Calculated properties

Crystal; System; Method; Remark; Reaction energy of the ligand's uptake [eV]
α-AlF3(01-12) with a single AlF3 ad-unit; reaction Al(CH3)* + F* + Al(CH3)3(g) → Al(CH3)2* + AlF(CH3)2(g) at the added Al atom (originally bonded to 5 F), 1.92 nm² cell; rev-vdW-DF2//r²SCAN+rVV10; not checked against measurements; 0.11
(100) surface of HfF4; reaction HfBr* + F* + HBr(g) → HfBr2* + HF(g) at a top Hf atom (originally bonded to 6 F), 1.52 nm² cell; RPBE//r²SCAN+rVV10; "not checked against measurements; a state may be metastable"; 0.76